Simulation summary

Formula  Symmetry  System  Functional  Remark  Semilocal electron affinity [eV]  Semilocal ionisation energy [eV]
GaAlSb<sub>2</sub>(11-20)  R3m  -  DFT-r2SCAN  -  4.18  4.85
Bi12TiO20  I23  (110) surface  r2SCAN+rVV10  about 0.3 eV less on a face of like energy  2.87  5.62
BaMg<sub>2</sub>P<sub>2</sub>(10-11)  P-3m1  -  r2SCAN+rVV10  -  2.32  3.77
scheelite-type BaWO<sub>4</sub>(001)  -  -  r2SCAN+rVV10  -  2.12  7.35
Al2Si2O7  C2/c  (11-1) surface  DFT-r2SCAN  -  2.32  8.40
Hf<sub>2</sub>Ru<sub>3</sub>Sb<sub>2</sub>(11-20)  R3m  -  r2SCAN+rVV10  a learned potential puts a cut that couldn't be used 0.26 J/m² lower  3.22  3.95
monoclinic Gd<sub>2</sub>Mo<sub>3</sub>O<sub>12</sub>(010)  -  -  r2SCAN+U+rVV10  about 0.6 eV more on a face of like energy  4.32  7.98
Pb<sub>3</sub>(BO<sub>3</sub>)<sub>2</sub>(001)  C2/m  -  r2SCAN+rVV10  -  2.21  5.26
In<sub>2</sub>GeSe<sub>4</sub>(100)  C2/m  -  r2SCAN+rVV10  -  4.60  4.85
K2MoF5  C2/c  (100) surface  r2SCAN+rVV10  -  0.58  3.10
Rb<sub>2</sub>AgBiF<sub>6</sub>(100)  Fm-3m  -  r2SCAN+rVV10  from the mean of two faces 0.6 eV apart; about 1.0 eV more on a face of like energy; a learned potential puts a cut that couldn't be used 0.06 J/m² lower; the crystal distorts in a learned potential  1.25  4.12
ilmenite-type MgSnO3  R-3  (0001) surface  r2SCAN+rVV10  -  2.68  6.22
NaHg<sub>2</sub>O<sub>2</sub>I(0001)  P6<sub>2</sub>22  -  r2SCAN+rVV10  -  3.62  5.46
TlScF<sub>6</sub>(01-15)  R-3  -  r2SCAN+rVV10  about 0.5 eV more on a face of like energy  5.67  10.28
SmBiO<sub>4</sub>(021)  C2/c  -  DFT-r2SCAN  4f levels left out  5.25  6.49
perovskite PrGaO<sub>3</sub>(100)  -  -  r2SCAN+rVV10  about 0.7 eV less on a face of like energy; 4f levels left out  2.44  6.99